compound  symmetry  case  functional  remark  change in rigid work of separation per Cu atom relative to the pure crystal [eV]  critical stress σc for rigid cleavage, estimated at the r²SCAN peak-stress opening [GPa]  peak traction change Δσ_max/σ_max,0 relative to the pure crystal (estimated at the r²SCAN peak opening) [%]
ruthenium  No. 194  cleavage through a sheet of Cu on Ru sites in the (0001) plane, 3.95 Cu atoms/nm² (1 per 4 primitive surface cells), charge-neutral supercell, cleaved between atomic layers 2.13 Å apart  r²SCAN+rVV10 on r²SCAN geometries  not checked against measurements  -1.13  37.7  -10.2